Calculations on C20 F18 in C2 with rVV10 yield a lowest zone-center optical phonon frequency (negative if imaginary) of 31.65 1/cm.
With HSE06, we obtain for PtO2F in C2221 (remark: doubtful: it relaxed to a cell whose proportions differ from the given one's by over 8%) a lowest zone-center optical phonon frequency (negative if imaginary) of -363.1 1/cm.
With SG4, we obtain for Mo1 Ta4 in R-3m a lowest zone-center optical phonon frequency (negative if imaginary) of 127.8 1/cm.
Calculations on Ga5 Rh1 U1 in P4/mmm (+1.6% strain applied along the [100] axis) with r²SCAN yield a lowest zone-center optical phonon frequency (negative if imaginary) of 96.36 1/cm.
With MACE-MPA-0 (machine-learned potential), we obtain for Al3 As2 In1 N2 in Cm (remark: doubtful: it relaxed to a cell whose proportions differ from the given one's by over 8%) a lowest zone-center optical phonon frequency (negative if imaginary) of 64.53 1/cm.
With r²SCAN, we obtain for Hf4IrZn3 in Pmmm a lowest zone-center optical phonon frequency (negative if imaginary) of 44.63 1/cm.
Calculations on In3 Ir4 Sn3 in P2/m with PBEsol yield a lowest zone-center optical phonon frequency (negative if imaginary) of 64.42 1/cm.
Calculations on Ba2 O6 Sb1 Ta1 in R-3 (external pressure of 6 GPa) with PBEsol yield a lowest zone-center optical phonon frequency (negative if imaginary) of 34.65 1/cm.
Calculations on Ba1 P2 Ti1 in R-3m with HSE06 yield a lowest zone-center optical phonon frequency (negative if imaginary) of 109.7 1/cm.
Calculations on Cs3 Na1 Nb4 O12 in Im-3m with SevenNet-0 (machine-learned potential) yield a lowest zone-center optical phonon frequency (negative if imaginary) of -294.6 1/cm.
Calculations on Hf3 O8 W1 in Immm with PET-OMat-S (machine-learned potential) yield a lowest zone-center optical phonon frequency (negative if imaginary) of -320.5 1/cm.
With PBEsol, we obtain for Al2 Mg6 Sr1 in P4/mmm a lowest zone-center optical phonon frequency (negative if imaginary) of 100.8 1/cm.
Calculations on Co6 Ta1 Ti5 in Cmmm with PET-OMat-S (machine-learned potential) yield a lowest zone-center optical phonon frequency (negative if imaginary) of 103.5 1/cm.
Calculations on Al2 Cu3 Nb1 in P6$_3$/mmc with SevenNet-0 (machine-learned potential) yield a lowest zone-center optical phonon frequency (negative if imaginary) of 25.08 1/cm.
Calculations on epsilon-FeSi in P213 (at 8 GPa) with r²SCAN yield a lowest zone-center optical phonon frequency (negative if imaginary) of 240.3 1/cm.
With PET-OMat-S (machine-learned potential), we obtain for Ag1 Al5 Cu4 in P4/mmm a lowest zone-center optical phonon frequency (negative if imaginary) of 35.35 1/cm.
With PBEsol, we obtain for Ti2W5 in C2/m a lowest zone-center optical phonon frequency (negative if imaginary) of 109.0 1/cm.
Calculations on CrCo4Ga3 in Pmmm with MACE-MPA-0 (machine-learned potential) yield a lowest zone-center optical phonon frequency (negative if imaginary) of 80.71 1/cm.
Calculations on Ba2 Cu1 Pt1 Zn6 in Fm-3m with SevenNet-l3i5 (machine-learned potential) yield a lowest zone-center optical phonon frequency (negative if imaginary) of -72.73 1/cm.
With PET-OMAD-S (machine-learned potential), we obtain for NiAl$_3$ (nickel trialuminide) in Pmmm a lowest zone-center optical phonon frequency (negative if imaginary) of 156.8 1/cm.
Calculations on F1 H11 Sc4 in Cm with PBEsol yield a lowest zone-center optical phonon frequency (negative if imaginary) of 126.5 1/cm.
Calculations on Au1 Pb1 Pd1 Zr1 in F-43m with PET-OMat-S (machine-learned potential) yield a lowest zone-center optical phonon frequency (negative if imaginary) of 78.24 1/cm.
Calculations on Ga2 N1 Sb1 in P3m1 (external pressure of 15 GPa) with PET-OMat-S (machine-learned potential) yield a lowest zone-center optical phonon frequency (negative if imaginary) of 11.39 1/cm.
Calculations on Al4 As1 N1 P2 in Pm with r²SCAN yield a lowest zone-center optical phonon frequency (negative if imaginary) of 94.22 1/cm.
With PBEsol, we obtain for rutile HfO2 in P42/mnm (remark: doubtful) a lowest zone-center optical phonon frequency (negative if imaginary) of 96.33 1/cm.
Calculations on As2 Ga1 In5 Sb4 in Pm with PET-OMAD-S (machine-learned potential) yield a lowest zone-center optical phonon frequency (negative if imaginary) of 15.13 1/cm.
With PBEsol, we obtain for Al2 S1 Te1 in P4/mmm a lowest zone-center optical phonon frequency (negative if imaginary) of -184.2 1/cm.
Calculations on As1 Fe1 Pd1 in P4/nmm with rVV10 yield a lowest zone-center optical phonon frequency (negative if imaginary) of 71.14 1/cm.
Calculations on Pt2GaSn in Fdd2 with MACE-MPA-0 (machine-learned potential) yield a lowest zone-center optical phonon frequency (negative if imaginary) of 32.81 1/cm.
Calculations on Al15 La3 O37 Zr5 in Cc with MACE-MPA-0 (machine-learned potential) yield a lowest zone-center optical phonon frequency (negative if imaginary) of 52.01 1/cm.
Calculations on Ag4 Bi3 Sb1 Zn4 in I4mm with r²SCAN (remark: doubtful: it relaxed to a cell whose proportions differ from the given one's by over 8%) yield a lowest zone-center optical phonon frequency (negative if imaginary) of -26.56 1/cm.
Calculations on Cd3 Mg1 Se6 Zn2 in P3m1 with r²SCAN yield a lowest zone-center optical phonon frequency (negative if imaginary) of 23.88 1/cm.